DFT results

When Sc3MnPd12 (P4/mmm) is calculated with r²SCAN, the nearest-neighbour Mn–Pd distance is 2.76 Å, the dNN(Pd–Pd) is 2.76 Å and the nearest-neighbour Sc–Pd distance is 2.80 Å.
When CaMg₂In₈ (C2/m) is calculated with r²SCAN, the C44 is 13.4 GPa, the C55 is 12.8 GPa, the C66 is 18.7 GPa, the C15 is 0.0 GPa, the C25 is 2.9 GPa and the C35 is -2.8 GPa.